DFT results

Within r2SCAN, the Sr–Y complex (Sr$_{\mathrm{Hf}}$–Y$_{\mathrm{Zr}}$) in HfZrO$_{4}$ (Pc) (polar orthorhombic phase, alternating Hf/Zr (001) layers, charge state -1) is found to have a net atomic charge from Bader analysis for one O atom 3.0 Å from the center of the defect of -1.33 e, a net atomic charge from Bader analysis for one O atom 3.2 Å from the center of the defect of -1.34 e, a net atomic charge from Bader analysis for one O atom 3.6 Å from the center of the defect of -1.30 e, a net atomic charge from Bader analysis for one O atom 3.7 Å from the center of the defect of -1.33 e, a net atomic charge from Bader analysis for one O atom 3.8 Å from the center of the defect of -1.35 e and a net atomic charge from Bader analysis for one O atom 3.9 Å from the center of the defect of -1.36 e.